First-principles data

- C2/m Ni3Sn4(20-1) on a P2/c LuTaO4(010) substrate: r2SCAN+rVV10 with HSE06 band edges (remark: this method failed a lab check: a barrier's change between two metals on one substrate) Schottky barrier to the conduction band 0.79 eV, Schottky barrier to the valence band 4.91 eV
- crystalline Mo3HfC4/amorphous HfO2, with 7 interfacial O atoms per nm²: DFT-r2SCAN (remark: a learned potential made the glass) Φ_m of the separated electrode 5.409 eV
- 6H SiC(10-10)/I4/mmm Ba2ZnN2(001): r2SCAN+rVV10 d_min (film–substrate) 1.70 angstrom
- Pnma GeS(001)/I4/mmm CsAuCl3(112): r2SCAN+rVV10 work of separation 0.19 J/m², d_min (film–substrate) 3.18 angstrom, dipole potential step across the interface -0.43 eV
- Im-3m Cs(111)/P312 SrGeTeO6(11-22): r2SCAN+rVV10 d_min (film–substrate) 2.64 angstrom, dipole potential step across the interface -1.76 eV
- F-43m BP(110)/Pnma Ca3SiO(001): r2SCAN+rVV10 work of separation 1.04 J/m², d_min (film–substrate) 2.94 angstrom, dipole potential step across the interface 2.79 eV
- Pm-3m RuAl(111)/P-3m1 HfSe2(0001): r2SCAN+rVV10 d_min (film–substrate) 2.33 angstrom, dipole potential step across the interface -0.29 eV
- I4/mcm Mo5Si3(101)/Im-3m K(110): r2SCAN+rVV10 work of separation 1.10 J/m², d_min (film–substrate) 3.17 angstrom, work function difference (Mo5Si3 minus K) 2.06 eV
- Ga(010) on LaPO4(001) (monazite structure): r2SCAN+rVV10 separation between the metal and substrate slabs 1.62 angstrom
- P6/mmm ScB2(0001)/R-3m B13C2(0001): r2SCAN+rVV10 work of separation 4.82 J/m², d_min (film–substrate) 2.30 angstrom, work function difference (ScB2 minus B13C2) -1.13 eV
- Al(111) on CaF2(110) (fluorite structure): r2SCAN+rVV10 separation between the metal and substrate slabs 2.31 angstrom
- Ti3Ga on InGaP2(001): DFT-r2SCAN interfacial energy -0.28 J/m²
- Pd(111) on Ta2C(01−11) (anti-CdI2 structure): r2SCAN+rVV10 separation between the metal and substrate slabs 2.08 angstrom
- YRh2 on F-terminated diamond(001): DFT-r2SCAN interfacial energy -2.91 J/m²
- Pm-3m Ca3SnO(110)/F-43m GaP(110): r2SCAN+rVV10 work of separation 1.10 J/m², d_min (film–substrate) 2.71 angstrom, dipole potential step across the interface -2.18 eV
- F-43m AlAs(110) on Fm-3m HoN(100): r2SCAN+rVV10 with HSE06 band edges (remark: 4f levels left out) VBM of AlAs relative to HoN 0.20 eV, CBM of AlAs relative to HoN 1.35 eV
- YGe on Si(111): DFT-r2SCAN interfacial energy 0.66 J/m²
- Fd-3m MgAl2O4(111)/Cm AlGa3N4(010) [wurtzite (11-20)]: r2SCAN+rVV10 work of separation 2.21 J/m², d_min (film–substrate) 1.87 angstrom, dipole potential step across the interface -2.73 eV
- interface of BiScO3 with PbTiO3 on a (001) PbTiO3 substrate: a dielectric-dependent hybrid + SOC (remark: this method failed a lab check: barrier for electrons) CBM of PbTiO3 relative to BiScO3 -1.138 eV
- P41212 SiO2(001)/Fm-3m HfN(100): r2SCAN+rVV10 (remark: this method missed its lab check) film's out-of-plane static permittivity 3.87
- I-42m Cu2HgSiTe4(001) on I41/amd Mg2NF(001): r2SCAN+rVV10 work of separation 0.91 J/m², d_min (film–substrate) 1.96 angstrom, dipole potential step across the interface 1.08 eV
- YIr2/c-BN(110) interface: DFT-r2SCAN interfacial energy 3.92 J/m²
- Pm-3m Na3OCl(100) on I-4 Cu2ZnGeTe4(001): r2SCAN+rVV10 with HSE06 band edges VBM of Na3OCl relative to Cu2ZnGeTe4 -1.28 eV, CBM of Na3OCl relative to Cu2ZnGeTe4 1.99 eV
- Fm-3m LaSb(100) on a Fm-3m CsH(100) substrate: r2SCAN+rVV10 with HSE06 band edges (remark: this method failed a lab check: a barrier's change between two metals on one substrate) Schottky barrier to the conduction band 0.49 eV, Schottky barrier to the valence band 2.73 eV
- Y in place of Ti at the interface of C49-TiSi2(010) on Si(001), 1.69×10¹⁴ per cm²: DFT-r2SCAN (remark: the contact is strongly strained; a lone dopant may differ; an idealized interface; this method failed its lab check) E(interstitial in Si interior) − E(main interface site) 4.22 eV, substitutional impurity energy on the Ti site in the second atomic layer of C49-TiSi2, relative to the main interface site 0.00 eV, relative energy of a dopant substituting for Ti in bulk C49-TiSi2 (main interface site = 0) 1.63 eV
- Nb3In/amorphous HfO2: DFT-r2SCAN (remark: a learned potential made the glass) Φ_m of the separated electrode 3.935 eV, rigid work of separation 1.665 J/m²
- LaSi/SiGe(001) interface: r2SCAN with HSE06 band edges Schottky barrier to the conduction band 0.44 eV, Schottky barrier to the valence band 0.60 eV
- Ta3B4/InAlAs2(110) interface: DFT-r2SCAN interfacial energy 2.07 J/m²
- WIr3/diamond(111) interface: r2SCAN with HSE06 band edges (remark: this method failed its lab check) Schottky barrier to the conduction band 3.90 eV, Schottky barrier to the valence band 1.40 eV
- F-43m CuBr(110)/F-43m InP(110): r2SCAN+rVV10 work of separation 1.00 J/m², closest approach of atoms across the junction 2.18 angstrom, potential energy step across the interfacial dipole layer 0.10 eV
- Pm-3m RuAl(110) on an I41/amd ZrSiO4(100) substrate: r2SCAN+rVV10 with HSE06 band edges (remark: this method failed a lab check: a barrier's change between two metals on one substrate) Schottky barrier to the conduction band 1.90 eV, Schottky barrier to the valence band 4.59 eV
- monolayer GeS on 1T-TaSe2: r2SCAN+rVV10 with HSE06 band edges (remark: this method failed a lab check: a barrier's change between two contacts, against spectra) Schottky barrier to the conduction band 1.747 eV, Schottky barrier to the valence band 0.652 eV